Within r²SCAN, Tl2CdCl2F2 [I4/mmm, no. 139] is found to have an electron mass (in the ab plane) of 0.86 m_e and an electron mass (along c) of 0.25 m_e.